We ran r2SCAN meta-GGA on PdAg2S [Cmcm] and found that its crystallographic density Dx is 8.46 g/cm3, its energy above the convex hull of competing phases is 38 meV/atom, its cohesive energy of the solid is 3.39 eV per atom and its DOS at the Fermi level is 0.10 per eV per atom. When W2As3 [C2/m, no. 12] is calculated with r2SCAN meta-GGA, the crystallographic density Dx is 11.26 g/cm3, the energy above the convex hull of competing phases is -40 meV/atom, the cohesive energy of the solid is 5.01 eV per atom and the DOS at the Fermi level is 0.33 per eV per atom. When Na2GeTeO6 [P-31c, no. 163] is calculated with r2SCAN meta-GGA, the crystallographic density Dx is 4.67 g/cm3, the energy above the convex hull of competing phases is 20 meV/atom and the cohesive energy of the solid is 4.20 eV per atom. We ran r2SCAN+rVV10 on NaGaGeS4 [I-4] and found that its crystallographic density Dx is 2.95 g/cm3, its energy above the convex hull of competing phases is 21 meV/atom and its cohesive energy of the solid is 3.75 eV per atom. When Ba3B6O11F2 [P21, no. 4] is calculated with r2SCAN+rVV10, the crystallographic density Dx is 4.36 g/cm3, the energy above the convex hull of competing phases is -7 meV/atom and the cohesive energy of the solid is 6.61 eV per atom. We ran r2SCAN meta-GGA on YTa3N6 [P21/m, no. 11] and found that its crystallographic density Dx is 11.10 g/cm3, its energy above the convex hull of competing phases is 152 meV/atom, its cohesive energy of the solid is 6.96 eV per atom and its DOS at the Fermi level is 0.05 per eV per atom. We ran r2SCAN meta-GGA on Ba3Ta6Si4O26 [P-62m, no. 189] and found that its crystallographic density Dx is 6.15 g/cm3, its energy above the convex hull of competing phases is -29 meV/atom and its cohesive energy of the solid is 6.98 eV per atom. When Y3Ag2Al3 [Cmcm] is calculated with r2SCAN meta-GGA, the crystallographic density Dx is 5.22 g/cm3, the energy above the convex hull of competing phases is 25 meV/atom, the cohesive energy of the solid is 4.07 eV per atom and the DOS at the Fermi level is 0.57 per eV per atom. We ran r2SCAN meta-GGA on ZrTi2Al [Amm2, no. 38] and found that its crystallographic density Dx is 4.88 g/cm3, its energy above the convex hull of competing phases is 49 meV/atom, its cohesive energy of the solid is 4.91 eV per atom and its DOS at the Fermi level is 0.55 per eV per atom. When Bi3Se4 [R-3m, no. 166] is calculated with vdW-DF-cx, the crystallographic density Dx is 7.90 g/cm3, the energy above the convex hull of competing phases is 49 meV/atom and the DOS at the Fermi level is 0.38 per eV per atom. When ScVO3 [Pnma] is calculated with r2SCAN meta-GGA, the crystallographic density Dx is 4.66 g/cm3, the energy above the convex hull of competing phases is 40 meV/atom and the cohesive energy of the solid is 6.66 eV per atom. We ran r2SCAN meta-GGA on Mo15Se19 [R-3c, no. 167] and found that its crystallographic density Dx is 6.14 g/cm3, its energy above the convex hull of competing phases is 49 meV/atom, its cohesive energy of the solid is 4.48 eV per atom and its DOS at the Fermi level is 0.49 per eV per atom. When Ag2GaBSe4 [I-4, no. 82] is calculated with r2SCAN+rVV10, the crystallographic density Dx is 5.88 g/cm3, the energy above the convex hull of competing phases is 24 meV/atom and the cohesive energy of the solid is 3.63 eV per atom. When Gd2Mn2O7 [Fd-3m, no. 227] is calculated with r2SCAN meta-GGA, the crystallographic density Dx is 7.15 g/cm3, the energy above the convex hull of competing phases is -40 meV/atom and the cohesive energy of the solid is 6.00 eV per atom. When Ca24Co5CrO36 [P-3, no. 147] is calculated with r2SCAN+U, the crystallographic density Dx is 3.92 g/cm3 and the energy above the convex hull of competing phases is 43 meV/atom. We ran r2SCAN meta-GGA on BaCa2Ti2O7 [I4/mmm, no. 139] and found that its crystallographic density Dx is 4.66 g/cm3, its energy above the convex hull of competing phases is 26 meV/atom and its cohesive energy of the solid is 6.32 eV per atom. We ran r2SCAN meta-GGA on Nb2FeCo3 [P63/mmc] and found that its crystallographic density Dx is 8.82 g/cm3, its energy above the convex hull of competing phases is 86 meV/atom, its cohesive energy of the solid is 5.36 eV per atom and its DOS at the Fermi level is 1.11 per eV per atom. When LiTmSiO4 [Pnma, no. 62] is calculated with HSE06 hybrid DFT, the crystallographic density Dx is 5.46 g/cm3 and the energy above the convex hull of competing phases is 8 meV/atom. When HfFe6Ge6 [P6/mmm] is calculated with r2SCAN meta-GGA, the crystallographic density Dx is 8.78 g/cm3, the energy above the convex hull of competing phases is -7 meV/atom, the cohesive energy of the solid is 4.61 eV per atom and the DOS at the Fermi level is 0.22 per eV per atom. When Y2WO6 [P2/c] is calculated with r2SCAN meta-GGA, the crystallographic density Dx is 6.79 g/cm3, the energy above the convex hull of competing phases is -52 meV/atom and the cohesive energy of the solid is 7.02 eV per atom. In the lab, Y2WO6 (P21/m) shows a density of 6.63 g/cm³. We ran r2SCAN meta-GGA on Sc3ReSi3 [Pnma, no. 62] and found that its crystallographic density Dx is 5.58 g/cm3, its energy above the convex hull of competing phases is 10 meV/atom, its cohesive energy of the solid is 5.59 eV per atom and its DOS at the Fermi level is 0.32 per eV per atom. When SF4 [P212121] is calculated with r2SCAN+rVV10, the crystallographic density Dx is 2.59 g/cm3, the energy above the convex hull of competing phases is 52 meV/atom and the cohesive energy of the solid is 3.10 eV per atom. When Ba2CdTe3 [Pnma, no. 62] is calculated with r2SCAN+rVV10, the crystallographic density Dx is 5.70 g/cm3, the energy above the convex hull of competing phases is -7 meV/atom and the cohesive energy of the solid is 3.80 eV per atom. When Ta2Cr2C3 [R-3m, no. 166] is calculated with r2SCAN meta-GGA, the crystallographic density Dx is 10.63 g/cm3, the energy above the convex hull of competing phases is 29 meV/atom, the cohesive energy of the solid is 6.90 eV per atom and the DOS at the Fermi level is 0.24 per eV per atom.